r²SCAN predicts that EuAu2Si2 (space group I4/mmm) has a worst-axis ρ0λ of 16.3 ×10⁻¹⁶ Ω m². r²SCAN predicts that CaSc2Ag3 (space group P4/mmm) has a worst-axis ρ0λ of 18.0 ×10⁻¹⁶ Ω m². r²SCAN gives CaMgAg6 (space group Pmm2) a worst-axis ρ0λ of 15.7 ×10⁻¹⁶ Ω m². r2SCAN+rVV10 gives SbAs (space group R-3m) a bare plasma frequency ωpl of 2.04 eV, a √⟨v_F²⟩ of 7.92 ×10⁵ m/s, an electrical resistivity times electron MFP of 96.0 ×10⁻¹⁶ Ω m², a minimum plasma frequency of 1.99 eV, an ωp,max of 2.14 eV and a resistivity scaling figure of merit ρλ for the best axis of 84.4 ×10⁻¹⁶ Ω m². r2SCAN+rVV10 predicts that C8H5BrO3 (space group P2_1/c) has an EFG Vzz (Br) of 77.8 ×10²¹ V/m², an EFG asymmetry parameter η at the Br site of 0.09, an abs(CQ) for Br of 581 MHz and a highest zero-field quadrupole resonance frequency of the Br nuclei of 291 MHz. r²SCAN predicts that ThCr2Ge2 (space group I4/mmm) has an imaginary part of the interband dielectric function at 3 eV of 14 and an imaginary part of the interband dielectric function at 5 eV of 11. r2SCAN+rVV10 gives BaAl2Se4 (space group Cccm) an EFG Vzz (Ba) of 6.33 ×10²¹ V/m², an EFG asymmetry parameter η at the Ba site of 0.21, an abs(CQ) for Ba of 36.1 MHz, a highest zero-field quadrupole resonance frequency of the Ba nuclei of 18.2 MHz, an EFG Vzz (Al) of -0.75 ×10²¹ V/m² and an EFG asymmetry parameter η at the Al site of 0.22. r²SCAN gives OsSbS (space group P2_1/c) a linear pressure coefficient of Eg of 9.0 meV/GPa, a computed band gap volume deformation potential of -1.44 eV, a computed derivative of the smallest direct gap with respect to ln V of -2.87 eV and a modulus of hydrostatic compression of 159 GPa. r²SCAN predicts that HoCo4B4 (space group P42/nmc) has an abs(CQ) for B of 0.534 MHz and a highest zero-field quadrupole resonance frequency of the B nuclei of 0.276 MHz. r²SCAN predicts that Au8Zn2Ge (space group Cm) has an atomic volume of 17.4 Å^3/atom. r2SCAN+rVV10 gives EuPo (space group Fm-3m) a G of 23.0 GPa, a modulus of elasticity in tension of 56.2 GPa, a lateral contraction ratio ν of 0.22, a crystallographic density Dx of 8.08 g/cc, a modulus of hydrostatic compression of 33.7 GPa and an elastic anisotropy (universal index) of 1.5. r²SCAN gives Ti2Pd9Pt (space group P4/mmm) a L* of 85, a redness (a*) of -1, a CIELAB b* (+ yellow, − blue) of 2 and a C* of 2. r²SCAN gives TlGaTeO6 (space group P-31c) a closest Te–O contact distance of 1.93 Å, a closest Ga–O contact distance of 1.97 Å and a closest Tl–O contact distance of 2.28 Å. r2SCAN+rVV10 shifted to the HSE06 gap predicts that cotunnite-type BaI2 has a refractive index in the long-wavelength limit of 2.04, a high-frequency dielectric constant ε∞ of 4.18, a refractive index n (λ = 589 nm) of 2.11, a birefringence in the long-wavelength limit of 0.012, an optical birefringence at 589 nm of 0.012 and an Abbe number of 22. r²SCAN predicts that HfCuGe (space group P63/mmc) has a closest Cu–Ge contact distance of 2.37 Å and a closest Hf–Cu contact distance of 2.88 Å. r²SCAN predicts that Zr3Au2Al7 (space group R-3m) has an imaginary part of the interband dielectric function at 0.5 eV of 61, an imaginary part of the interband dielectric function at 0.75 eV of 47, an imaginary part of the interband dielectric function at 1 eV of 39, an imaginary part of the interband dielectric function at 1.25 eV of 37, an imaginary part of the interband dielectric function at 1.5 eV of 30 and an imaginary part of the interband dielectric function at 2 eV of 27. r²SCAN gives Mn5Se8 (space group P-3m1) a log-log slope of magnetic moment versus volume of 0.32 and a modulus of hydrostatic compression of 36.3 GPa. r²SCAN gives YNi4Cu8 (space group I4/mmm) a G of 59.2 GPa, a modulus of elasticity in tension of 158 GPa, a lateral contraction ratio ν of 0.33, a crystallographic density Dx of 8.54 g/cc, a modulus of hydrostatic compression of 156 GPa and an elastic anisotropy (universal index) of 0.60. r²SCAN predicts that Ti6V2Mo (space group P-1) has a log-log slope of magnetic moment versus volume of 2.72 and a modulus of hydrostatic compression of 119 GPa. r²SCAN gives Zr4O5N2 (space group P1) a K0 of 225 GPa. r²SCAN predicts that BaCaAg4 (space group P6/mmm) has an elastic stiffness C11 of 80.6 GPa, an elastic stiffness C12 of 45.7 GPa, an elastic stiffness C13 of 25.8 GPa, an elastic stiffness C33 of 52.8 GPa and an elastic stiffness C44 of 15.9 GPa. r2SCAN+rVV10 gives KNaHgSe2 (space group P2/c) an EFG Vzz (K) of 1.50 ×10²¹ V/m², an EFG asymmetry parameter η at the K site of 0.77, an abs(CQ) for K of 2.18 MHz, a highest zero-field quadrupole resonance frequency of the K nuclei of 1.19 MHz, an EFG Vzz (Na) of 0.86 ×10²¹ V/m² and an EFG asymmetry parameter η at the Na site of 0.18. r2SCAN+U predicts that TlNpO2(CO3) (space group P6_3/mmc) has a magnetic moment per atom of 0.00 Bohr magnetons per atom. r²SCAN gives K2SiH5F (space group I4mm) an effective mass of electrons in the (001) plane of 0.58 mₑ and an electron effective mass along c of 0.60 mₑ. r2SCAN+rVV10 gives AlSiS (space group R-3m) a B/G of 1.63, a longitudinal acoustic velocity of 5.92 km/s, a transverse sound velocity of 3.44 km/s, a Debye velocity of 3.82 km/s, a characteristic Debye temperature Θ of 409 K and a minimal lattice thermal conductivity (k_min) of 0.92 W/m-K. r²SCAN gives CsCl-type YbRu a L* of 79, a redness (a*) of -2, a CIELAB b* (+ yellow, − blue) of 16 and a C* of 16. r²SCAN predicts that Pd6AgAu2 (space group C2/m) has an elastic stiffness C46 of 0.6 GPa. r2SCAN+rVV10 predicts that C24H30N6O6S2 (space group P-1) has a 2p-projected electron count per N site in the occupied bands of 4.2, a band center ε_2p − E_VBM of occupied N states of -5.93 eV, a 3p-projected electron count per S site in the occupied bands of 1.4 and a band center ε_3p − E_VBM of occupied S states of -7.24 eV. r2SCAN+rVV10 predicts that Cs2CoPd2S4 (space group Fmmm) has an electron band mass of 1.30 mₑ. r²SCAN predicts that VRuPd (space group Cmc2_1) has a 3d-projected electron count per V site in the occupied bands of 3.7, a V 3d-band center vs. EF (occupied states) of -2.51 eV, a 4d-projected electron count per Ru site in the occupied bands of 7.3, a Ru 4d-band center vs. EF (occupied states) of -2.99 eV, a 4d-projected electron count per Pd site in the occupied bands of 9.2 and a Pd 4d-band center vs. EF (occupied states) of -3.48 eV. r²SCAN predicts that Zr3CoAl3Ge2 (space group P-62m) has a reflectivity for light of wavelength 450 nm of 49 %, a reflectivity for light of wavelength 550 nm of 49 %, a reflectivity for light of wavelength 633 nm of 53 % and a reflectivity for light of wavelength 650 nm of 54 %. r2SCAN+rVV10 gives In3SbTe2 (space group I4/mmm) an ε′(633 nm) of 11 and an imaginary part of the relative permittivity at 633 nm of 22.